First-principles data

With PBEsol, we obtain for rhombohedral In2O3 (+2.25% shear strain between [1-100] and [11-20]) an energy relative to the unstrained cell of 1.337 meV/atom and a shear stress of 1.479 GPa.